DFT results

cubic AgKF2 (#227)
functional: r2SCAN+rVV10
computed E_gap: 2.1 eV